Computed values

At the rev-vdW-DF2 level, *H₂O → *OH + *H over Ru(0001) shows an O-H bond length in the transition state (breaking bond) of 1.45 Å, an abs(ν_imag) at the TS, rigid slab of 1143 1/cm, a net Bader charge on the adsorbate in the activated complex of -0.37 e and a zero-point energy contribution to the forward activation barrier of -0.21 eV. According to rev-vdW-DF2, H₂O* + Br* -> HBr* + OH* on W (110) has an O-H bond length in the transition state (breaking bond) of 2.65 Å, a H···Br distance in the TS geometry (bond making) of 1.46 Å, an abs(ν_imag) at the TS, rigid slab of 170 1/cm, a net Bader charge on the adsorbate in the activated complex of -0.62 e and a zero-point energy contribution to the forward activation barrier of -0.12 eV.